Computed values

Cd2Zn3S4Te (R3m) by PET-OMAD-S (machine-learned potential) -> elastic constant C44 15.33 GPa, Poisson's ratio (Hill average) 0.350, longitudinal speed of sound in a polycrystal 4.213 km/s, transverse speed of sound in a polycrystal 2.025 km/s, elastic Debye temperature 238.8 K
Ba2AlTaO6 (Fm-3m) by vdW-DF-cx -> elastic constant C44 137.6 GPa, Poisson's ratio (Hill average) 0.233, longitudinal speed of sound in a polycrystal 6.555 km/s, transverse speed of sound in a polycrystal 3.866 km/s, elastic Debye temperature 547.0 K
La1 O6 Ra2 Sb1 (R-3, No. 148) by PET-MAD-S 1.6 (machine-learned potential) -> elastic constant C44 69.75 GPa, Poisson's ratio (Hill average) 0.313, longitudinal speed of sound in a polycrystal 4.861 km/s, transverse speed of sound in a polycrystal 2.535 km/s, elastic Debye temperature 329.6 K
AlAsSnSe (P3m1) by rVV10 -> elastic constant C44 12.75 GPa, Poisson's ratio (Hill average) 0.261